Simulation summary

## interstitial H near the monoclinic HfO2(001)/amorphous SiO2 interface, d = 0.5 Å from interface 1 into a-SiO2, bonding: 1 O (q = +1), 2 Hf (q = -1)
hybrid DFT (HSE06) results
remark: one site in one model; a metastable level; the H stays a proton, with its electrons on the stack's own atoms; this method missed its lab check
CTL (+1/0) relative to the m-HfO2 VBM: 5.38 eV
thermodynamic transition level (+1/0) below the monoclinic HfO2 CBM: 0.30 eV
E(+1/0) − EV, with EV of amorphous SiO2: 5.92 eV
conduction band minimum of amorphous SiO2 minus the (+1/0) charge transition level: 1.55 eV